DFT results

InNiGe(110) surface (F-43m), 10.4 Å film / rVV10 / vacuum work function 4.62 eV
BaSr4Zn (P4/mmm), (101) surface, 11.6 Å film / GGA-PBEsol / vacuum work function 2.53 eV